Q: What does DFT-PBE give for zinc selenide (ZnSe) (biaxial ε∥ = +2.4%, (001) plane) (remark: doubtful)?
A: The average in-plane stress (tensile positive) is 1.716 GPa.

Q: What does DFT-PBEsol give for zinc oxide (ZnO) (biaxially strained by +3.6% in the (0001) plane, cell otherwise fixed)?
A: The average in-plane stress (tensile positive) is 10.29 GPa.

Q: What does RPBE give for rhombohedral KNbO3 (space group R3m) (-1.5% biaxial strain in the (0001) plane)?
A: The average in-plane stress (tensile positive) is -3.358 GPa.

Q: What does DFT-PBEsol give for sphalerite (zinc sulfide) (biaxially strained by +2% in the (001) plane, cell otherwise fixed) (remark: doubtful)?
A: The average in-plane stress (tensile positive) is 2.973 GPa.